Calculated properties

| Crystal | Theory | Surface energy [J/m²] | Mean surface stress [N/m] | Distance to a phase boundary [eV] | Segregation energy [eV] |
|---|---|---|---|---|---|
| indium in silicon (001) under bromine at Δμ = −0.68 eV | LDA | 0.947 | 0.284 | 0.43 | -0.868 |